DFT results

DFT-PBEsol gives Ba3N2OZn (P4/mmm) a formation enthalpy of -1.1 eV per atom.
PBEsol+DMFT gives the Sc-Rh-Ag compound ScRh2Ag (P4/mmm) a largest persistent d-electron local moment in the paramagnet of 0.178 μB, a max. instantaneous d moment of 1.192 μB and a m*/m_band of 1.237.
PBEsol+DMFT gives the Mo-Pt-Ag compound Mo6PtAg (Pm-3) a largest persistent d-electron local moment in the paramagnet of 0.116 μB, a max. instantaneous d moment of 1.776 μB and a m*/m_band of 1.115.
SevenNet-0 (machine-learned potential) predicts that ordered Ti0.5Hf0.5O2 (I41/a) (remark: without LO-TO splitting) has an ω_max(Γ) of 727 cm⁻¹.
PET-OMat-S (machine-learned potential) predicts that Al2Cu2IrNiTi2 (P-4m2) has a minimum optical phonon frequency ω_min at the Γ point (imaginary modes negative) of 73.45 cm⁻¹.
DFT (r2SCAN) predicts that the Ba-Sr-Cu-Al compound Ba2SrCu6Al3 (C2/m) has a crystal density of 5.107 g cm⁻³, an average nearest-neighbour interatomic distance of 2.643 Å, a cell parameter a of 7.473 Å, a length of lattice vector b of 12.94 Å, a unit-cell parameter c of 6.077 Å and an interaxial angle β in the conventional cell of 114.2 degrees.
PBEsol+D3(BJ) gives Sr4Al6O12Te (I-43m) (remark: doubtful: it includes the strain energy of another functional's geometry) a formation enthalpy of -3.0 eV per atom.
DFT-PBEsol gives WGeSi (C2/m) a N(E) within ~0.2 eV of EF of 0.160 states/eV per atom, a Hill-averaged shear modulus GH of 174.9 GPa, a modulus of elasticity (Hill average) of 411.4 GPa, a directionally averaged resistivity–mean free path product of 40.77 10⁻¹⁶ Ω m², a Poisson's ratio (Voigt–Reuss–Hill average) of 0.176 and a polycrystalline longitudinal sound velocity of 6.316 km s⁻¹.